DFT results

formula & symmetry & theory & remark & mixing energy relative to Ge$_{2}$SiC and Sn$_{2}$SiC in the Pmn21 structure [meV atom⁻¹] \\
\hline
ordered Sn$_{1.75}$Ge$_{0.25}$SiC & Cm & DFT-LDA & doubtful: it includes the strain energy of another functional's geometry & 2.178 \\